clean GaP(110), reaction Mg (adatom) + Ga (top layer) → Mg (top layer) + Ga (adatom) (incorporation of an adatom), 1.25 nm² cell
functional: r2SCAN+rVV10
mean length of the Mg atom's bonds to the host (as an adatom): 2.79 Å
mean length of the Mg atom's bonds to the host (in the top layer): 2.49 Å